First-principles data

1. molybdenum disilicide (space group I4/mmm): r2SCAN bulk modulus (uniform strain with no internal relaxation) 222 GPa